Computed values

r2SCAN+rVV10 run on C3H5F6FeN4O3P [P-1] finished: electron band mass = 13.00 m_e
DFT-r2SCAN run on HgCd2F6 [P42/mnm] finished: electron band mass = 0.45 m_e
r2SCAN+rVV10 run on Mg2AtBr3 [P-3m1] finished: electron band mass = 0.27 m_e
r2SCAN+U+rVV10 run on CdMn2Cl6 [C2/m] finished: electron band mass = 0.56 m_e